First-principles data

crystal	symmetry	system	method	remark	result	measured
FeInMg₂Mo₂O₈	Imm2, #44	-	r2SCAN+U	-	volume 12 Å³/atom	-
NaSe₆TiZr₂	P-31m, #162	-	r²SCAN	-	density 4.48 g/cm³; energy above competing phases 0 meV/atom; cohesive energy 4.75 eV/atom	-
Tl2Cd3Te4	P-3m1	(10-10) surface	r2SCAN+rVV10	-	surface energy 0.3 J/m2	-
Fe₆Zn	Fmmm, #69	-	r²SCAN	the magnetic order is undecided	largest atomic moment 2.81 μB; magnetisation 0.00 T; size of the spin polarisation at Fermi level 0.00 %; lead of parallel spins over the best other order -1 meV per magnetic atom	-
BiCoO₆Y	P-1, #2	-	r2SCAN+U+rVV10	-	density 6.27 g/cm³; energy above competing phases 107 meV/atom	-
B₂MgMo₂	Cmmm, #65	-	r²SCAN	-	net moment 0.0 μB/atom	-
Al3O4	C2/c	-	r²SCAN	-	energy of formation -3.1 eV/atom	-
AgSn4As3	P-43m	-	r2SCAN+rVV10	-	energy of formation 0.1 eV/atom	-
Sb4Se5S	P21/m	-	r2SCAN+rVV10	-	calculated least direct gap 1.19 eV	-
MnS₂	P-3m1, #164	-	r2SCAN+rVV10	-	gain of the lowest order found, collinear or not, over the try's own 2.9 meV per magnetic atom; gain of a non-collinear order with the crystal held 4.5 meV per magnetic atom; angle between the nearest spins that lie on no one line 60 °; gain of a non-collinear order over the lowest collinear one 2.9 meV per magnetic atom; gain of a non-coplanar order over the lowest flat or collinear one 0.0 meV per magnetic atom; lead of the lowest order, collinear or not, over parallel spins 4 meV per magnetic atom	-
H₂Ni₆O₇	R-3m, #166	-	r2SCAN+U+rVV10	-	shear modulus 80 GPa; Young's modulus 201 GPa	-
O₄Sr₅	P4/nmm, #129	-	r²SCAN	the magnetic order is undecided	largest atomic moment 0.07 μB; magnetisation 0.01 T; size of the spin polarisation at Fermi level 25 %	-
MgO₆V₂	Cmce, #64	-	r2SCAN+rVV10	-	energy of formation -2.7 eV/atom	MgO6V2 (C2/m): formation enthalpy = -526.19 kcal/mol (298 K)
Nb₂O₅Zr	P-1, #2	-	r²SCAN	-	volume 13 Å³/atom	-
Ge₃N₆W	P2₁, #4	-	r²SCAN	-	volume 14 Å³/atom	-
IrMn₄Rh	P4/mmm, #123	-	r²SCAN	-	shear modulus 80 GPa; Young's modulus 203 GPa	-
CrO₄Os	I4₁md, #109	-	r2SCAN+rVV10	-	shear modulus 108 GPa; Young's modulus 285 GPa	-
LaNbF7	P-1	-	r2SCAN+rVV10	-	density 5.17 g/cm³; energy above competing phases 15 meV/atom; cohesive energy 5.74 eV/atom	-
CdZn2TeSe2	Cc	-	r2SCAN with spin-orbit coupling	-	split-off energy of the valence edge in r2SCAN 0.549 eV; spin splitting at the valence edge in r2SCAN 0.000 meV; linear coefficient of the valence edge's spin splitting in r2SCAN 0.08 eV Å; share of Rashba's pattern in the valence edge's spins in r2SCAN 46 %; share of the valence edge's spins on one axis in r2SCAN 100 %	-
CO₆PtSn	Pmn2₁, #31	non-spin-polarized	r2SCAN+rVV10	-	density 6.47 g/cm³; cohesive energy 5.08 eV/atom	-
FeNiAl2	Fm-3m	-	r²SCAN	-	bulk modulus 150 GPa	-
As₄La₃	Cm, #8	-	r2SCAN+rVV10	-	volume 29 Å³/atom	-
RbSbO3	R-3	element: O	GIPAW in r2SCAN-L, on the structure from r2SCAN	-	mean shift of ¹⁷O 228 ppm; largest span of ¹⁷O's shielding 262 ppm	-
CrLu₂NiO₆	P2₁/c, #14	-	r2SCAN+U	-	bulk modulus 198 GPa	-